Formula & System & Theory & Remark & σ$_{ion}$ (total, electron impact, 10 eV) [Å²] & σ$_{ion}$ (total, electron impact, 12 eV) [Å²] & σ$_{ion}$ (total, electron impact, 15 eV) [Å²] & σ$_{ion}$ (total, electron impact, 20 eV) [Å²] & σ$_{ion}$ (total, electron impact, 30 eV) [Å²] & σ$_{ion}$ (total, electron impact, 50 eV) [Å²] \\
\hline
gaseous SiH2(iBu) & name: dihydrido(isobutyl)silicon & binary-encounter-Bethe (BEB) theory on G0W0 levels//ωB97X-D3(BJ) & not checked against measurements & 0.304 & 0.732 & 2.55 & 6.42 & 11.8 & 15.7 \\
gaseous OsBr4 & name: osmium tetrabromide & binary-encounter-Bethe (BEB) theory on G0W0 levels//ωB97X-D3(BJ) & not checked against measurements; a ground state's spin is unsure & 0.442 & 1.62 & 5.48 & 11.4 & 18.3 & 22.9 \\